Computed values

## glassy Si$_{4}$O$_{5}$N$_{2}$, one HCl molecule, at one cell's bottleneck, in a ring of 6 Si, 1 N and 5 O atoms, centred 1.93 Å from the nearest atom of the undisturbed glass, closest contact H to O 2.25 Å, at the transition state
r2SCAN+rVV10 results
remark: a learned potential made the glass; for the intact gas, which may also react with the glass
rigid-host harmonic ω$_{max}$ of the guest: 2900 cm⁻¹
2nd largest harmonic wavenumber of the guest species with the host immobilized: 430 cm⁻¹
3rd highest guest harmonic frequency in the frozen-host approximation: 340 cm⁻¹
rigid-host harmonic frequency ω of guest mode 4 (in descending order of frequency): 290 cm⁻¹
rigid-host harmonic frequency ω of guest mode 5 (in descending order of frequency): 240 cm⁻¹

## low-k organosilicate glass (SiCOH) with a 2:3 CH3:Si ratio (Si$_{27}$C$_{18}$O$_{45}$H$_{54}$ supercell), one CO molecule, at one cell's bottleneck, centred 1.86 Å from the nearest atom of the undisturbed glass, closest contact C to H 2.44 Å, at the transition state
r2SCAN+rVV10 results
remark: the glass is a bond-switching model
rigid-host harmonic ω$_{max}$ of the guest: 2170 cm⁻¹
2nd largest harmonic wavenumber of the guest species with the host immobilized: 170 cm⁻¹
3rd highest guest harmonic frequency in the frozen-host approximation: 120 cm⁻¹
rigid-host harmonic frequency ω of guest mode 4 (in descending order of frequency): 120 cm⁻¹
rigid-host harmonic frequency ω of guest mode 5 (in descending order of frequency): 110 cm⁻¹

## a-SiCN:H with 21 at.% H (modeled as Si$_{46}$N$_{32}$C$_{26}$H$_{28}$), one H2O molecule, at one cell's bottleneck, in a ring of 4 Si, 3 C and 1 N atoms, centred 1.4 Å from the nearest atom of the undisturbed glass, closest contact H to C 1.51 Å, at the transition state
r2SCAN+rVV10 results
remark: the glass is a bond-switching model; for the intact gas, which may also react with the glass; a lower path may be missing
rigid-host harmonic ω$_{max}$ of the guest: 3000 cm⁻¹
2nd largest harmonic wavenumber of the guest species with the host immobilized: 2400 cm⁻¹
3rd highest guest harmonic frequency in the frozen-host approximation: 1610 cm⁻¹
rigid-host harmonic frequency ω of guest mode 4 (in descending order of frequency): 1180 cm⁻¹
rigid-host harmonic frequency ω of guest mode 5 (in descending order of frequency): 1010 cm⁻¹
rigid-host harmonic frequency ω of guest mode 6 (in descending order of frequency): 910 cm⁻¹

## amorphous SiC:H dielectric whose H atomic fraction is 42% (represented by Si$_{40}$C$_{44}$H$_{60}$), one HF molecule, at one cell's bottleneck, centred 1.13 Å from the nearest atom of the undisturbed glass, closest contact H to H 1.68 Å, at the transition state
r2SCAN+rVV10 results
remark: the glass is a bond-switching model
rigid-host harmonic ω$_{max}$ of the guest: 3700 cm⁻¹
2nd largest harmonic wavenumber of the guest species with the host immobilized: 450 cm⁻¹
3rd highest guest harmonic frequency in the frozen-host approximation: 380 cm⁻¹
rigid-host harmonic frequency ω of guest mode 4 (in descending order of frequency): 260 cm⁻¹
rigid-host harmonic frequency ω of guest mode 5 (in descending order of frequency): 230 cm⁻¹

## glassy Si$_{2}$N$_{2}$O, one N2 molecule, at one cell's bottleneck, in a ring of 6 Si, 5 N and 1 O atoms, centred 1.83 Å from the nearest atom of the undisturbed glass, closest contact N to N 2.33 Å, at the transition state
r2SCAN+rVV10 results
remark: a learned potential made the glass; for the intact gas, which may also react with the glass
rigid-host harmonic ω$_{max}$ of the guest: 2410 cm⁻¹
2nd largest harmonic wavenumber of the guest species with the host immobilized: 430 cm⁻¹
3rd highest guest harmonic frequency in the frozen-host approximation: 310 cm⁻¹
rigid-host harmonic frequency ω of guest mode 4 (in descending order of frequency): 280 cm⁻¹
rigid-host harmonic frequency ω of guest mode 5 (in descending order of frequency): 230 cm⁻¹

## amorphous hydrogenated carbon (a-C:H) containing 36 at.% hydrogen (C$_{96}$H$_{54}$ model), one H2O molecule, at one cell's bottleneck, in a ring of 28 C atoms, centred 1.41 Å from the nearest atom of the undisturbed glass, closest contact H to C 1.91 Å, at the transition state
r2SCAN+rVV10 results
remark: the glass is a bond-switching model; for the intact gas, which may also react with the glass
rigid-host harmonic ω$_{max}$ of the guest: 3770 cm⁻¹
2nd largest harmonic wavenumber of the guest species with the host immobilized: 3560 cm⁻¹
3rd highest guest harmonic frequency in the frozen-host approximation: 1590 cm⁻¹
rigid-host harmonic frequency ω of guest mode 4 (in descending order of frequency): 580 cm⁻¹
rigid-host harmonic frequency ω of guest mode 5 (in descending order of frequency): 400 cm⁻¹
rigid-host harmonic frequency ω of guest mode 6 (in descending order of frequency): 330 cm⁻¹

## glassy TiO$_{2}$, one Ar atom, at one cell's lowest site, centred 2.5 Å from the nearest atom of the undisturbed glass, closest contact Ar to O 2.78 Å, at rest
r2SCAN+rVV10 results
remark: a learned potential made the glass
rigid-host harmonic ω$_{max}$ of the guest: 180 cm⁻¹
2nd largest harmonic wavenumber of the guest species with the host immobilized: 160 cm⁻¹
3rd highest guest harmonic frequency in the frozen-host approximation: 60 cm⁻¹

## a-SiOCN containing 11 at.% H (Si$_{40}$O$_{40}$N$_{18}$C$_{10}$H$_{14}$ cell), one HCl molecule, at one cell's bottleneck, in a ring of 7 Si, 2 N and 5 O atoms, centred 1.75 Å from the nearest atom of the undisturbed glass, closest contact H to O 1.84 Å, at the transition state
r2SCAN+rVV10 results
remark: the glass is a bond-switching model; for the intact gas, which may also react with the glass
rigid-host harmonic ω$_{max}$ of the guest: 2590 cm⁻¹
2nd largest harmonic wavenumber of the guest species with the host immobilized: 680 cm⁻¹
3rd highest guest harmonic frequency in the frozen-host approximation: 520 cm⁻¹
rigid-host harmonic frequency ω of guest mode 4 (in descending order of frequency): 310 cm⁻¹
rigid-host harmonic frequency ω of guest mode 5 (in descending order of frequency): 210 cm⁻¹

## amorphous SiO$_{2}$ with one OH group per six Si atoms (Si$_{36}$O$_{75}$H$_{6}$ model), one Ar atom, at one cell's bottleneck, in a ring of 7 Si and 7 O atoms, centred 2.17 Å from the nearest atom of the undisturbed glass, closest contact Ar to O 2.69 Å, at the transition state
r2SCAN+rVV10 results
remark: the glass is a bond-switching model
rigid-host harmonic ω$_{max}$ of the guest: 240 cm⁻¹
2nd largest harmonic wavenumber of the guest species with the host immobilized: 130 cm⁻¹

## P2O5-SiO2 glass with an atomic ratio Si:P of 8:1 (model composition Si$_{32}$P$_{4}$O$_{74}$), one Cl2 molecule, at one cell's bottleneck, in a ring of 9 Si and 9 O atoms, centred 1.74 Å from the nearest atom of the undisturbed glass, closest contact Cl to O 2.64 Å, at the transition state
r2SCAN+rVV10 results
remark: the glass is a bond-switching model
rigid-host harmonic ω$_{max}$ of the guest: 520 cm⁻¹
2nd largest harmonic wavenumber of the guest species with the host immobilized: 250 cm⁻¹
3rd highest guest harmonic frequency in the frozen-host approximation: 180 cm⁻¹
rigid-host harmonic frequency ω of guest mode 4 (in descending order of frequency): 170 cm⁻¹
rigid-host harmonic frequency ω of guest mode 5 (in descending order of frequency): 110 cm⁻¹

## hydrogenated amorphous silicon nitride (a-SiN:H, 20 at.% H, Si$_{44}$N$_{62}$H$_{26}$ supercell), one H2O molecule, at one cell's bottleneck, in a ring of 9 Si and 9 N atoms, centred 1.7 Å from the nearest atom of the undisturbed glass, closest contact H to H 1.36 Å, at the transition state
r2SCAN+rVV10 results
remark: the glass is a bond-switching model; for the intact gas, which may also react with the glass
rigid-host harmonic ω$_{max}$ of the guest: 3440 cm⁻¹
2nd largest harmonic wavenumber of the guest species with the host immobilized: 3190 cm⁻¹
3rd highest guest harmonic frequency in the frozen-host approximation: 1600 cm⁻¹
rigid-host harmonic frequency ω of guest mode 4 (in descending order of frequency): 930 cm⁻¹
rigid-host harmonic frequency ω of guest mode 5 (in descending order of frequency): 700 cm⁻¹
rigid-host harmonic frequency ω of guest mode 6 (in descending order of frequency): 550 cm⁻¹

## amorphous organosilica (SiCOH) with a quarter of its siloxane linkages replaced by Si-CH$_{2}$-Si (represented by Si$_{32}$C$_{16}$O$_{48}$H$_{32}$), one CH4 molecule, at one cell's lowest site, centred 2.81 Å from the nearest atom of the undisturbed glass, closest contact H to H 2.49 Å, at rest
r2SCAN+rVV10 results
remark: the glass is a bond-switching model
rigid-host harmonic ω$_{max}$ of the guest: 3120 cm⁻¹
2nd largest harmonic wavenumber of the guest species with the host immobilized: 3110 cm⁻¹
3rd highest guest harmonic frequency in the frozen-host approximation: 3110 cm⁻¹
rigid-host harmonic frequency ω of guest mode 4 (in descending order of frequency): 2990 cm⁻¹
rigid-host harmonic frequency ω of guest mode 5 (in descending order of frequency): 1550 cm⁻¹
rigid-host harmonic frequency ω of guest mode 6 (in descending order of frequency): 1550 cm⁻¹

## a-SiO$_{2}$ (normal density, bond-switching model), one CH4 molecule, at one cell's bottleneck, in a ring of 10 Si and 10 O atoms, centred 2.54 Å from the nearest atom of the undisturbed glass, closest contact H to O 2.16 Å, at the transition state
r2SCAN+rVV10 results
remark: the glass is a bond-switching model
rigid-host harmonic ω$_{max}$ of the guest: 3250 cm⁻¹
2nd largest harmonic wavenumber of the guest species with the host immobilized: 3200 cm⁻¹
3rd highest guest harmonic frequency in the frozen-host approximation: 3170 cm⁻¹
rigid-host harmonic frequency ω of guest mode 4 (in descending order of frequency): 3060 cm⁻¹
rigid-host harmonic frequency ω of guest mode 5 (in descending order of frequency): 1580 cm⁻¹
rigid-host harmonic frequency ω of guest mode 6 (in descending order of frequency): 1550 cm⁻¹

## a-SiBCN containing 8 at.% H (Si$_{28}$B$_{24}$N$_{54}$C$_{8}$H$_{10}$ cell), one H2O molecule, at one cell's bottleneck, centred 1.7 Å from the nearest atom of the undisturbed glass, closest contact O to B 1.63 Å, at the transition state
r2SCAN+rVV10 results
remark: the glass is a bond-switching model; for the intact gas, which may also react with the glass; the gas only turns or shifts at the saddle
rigid-host harmonic frequency ω of guest mode 7 (in descending order of frequency): 380 cm⁻¹
rigid-host harmonic frequency ω of guest mode 8 (in descending order of frequency): 250 cm⁻¹

## organosilicate glass (SiCOH) with one methyl group to three Si (modelled as Si30C10O55H30), one CH4 molecule, at one cell's lowest site, centred 2.52 Å from the nearest atom of the undisturbed glass, closest contact H to H 2.38 Å, at rest
r2SCAN+rVV10 results
remark: the glass is a bond-switching model
rigid-host harmonic frequency ω of guest mode 7 (in descending order of frequency): 1320 cm⁻¹
rigid-host harmonic frequency ω of guest mode 8 (in descending order of frequency): 1310 cm⁻¹
rigid-host harmonic frequency ω of guest mode 9 (in descending order of frequency): 1310 cm⁻¹
rigid-host harmonic frequency ω of guest mode 10 (in descending order of frequency): 200 cm⁻¹
rigid-host harmonic frequency ω of guest mode 11 (in descending order of frequency): 170 cm⁻¹
rigid-host harmonic frequency ω of guest mode 12 (in descending order of frequency): 130 cm⁻¹

## borophosphosilicate glass with a 3:2:14 molar ratio of boron to phosphorus to silicon (model composition Si$_{28}$B$_{6}$P$_{4}$O$_{75}$), one CO2 molecule, at one cell's lowest site, centred 2.71 Å from the nearest atom of the undisturbed glass, closest contact C to O 2.77 Å, at rest
r2SCAN+rVV10 results
remark: the glass is a bond-switching model
rigid-host harmonic frequency ω of guest mode 7 (in descending order of frequency): 100 cm⁻¹
rigid-host harmonic frequency ω of guest mode 8 (in descending order of frequency): 90 cm⁻¹
rigid-host harmonic frequency ω of guest mode 9 (in descending order of frequency): 80 cm⁻¹